| Formula | Space group | Functional | Remark | Energy of mixing from KLiTe and KLiSe in the Pnma structure [meV/atom] |
|---|---|---|---|---|
| K2Li2TeSe | Pmc2_1 | WC | doubtful: it includes the strain energy of another functional's geometry | 13.01 |